Simulation summary

We ran HSE06 hybrid DFT on HgCd4Se5 (I-4) and found that its mean atomic volume is 29.1 Å^3/atom.

When SnSi6C (P3m1) is calculated with mBEEF, the mean atomic volume is 19.0 Å^3/atom.

We ran GW (G₀W₀@PBE) on SiH3Br (Cmc21) (at 4 GPa) and found that its calculated bandgap energy is 6.47 eV.

When TlGeI3 (R-3) is calculated with DFT (PBEsol), the formation enthalpy is -0.59 eV atom⁻¹.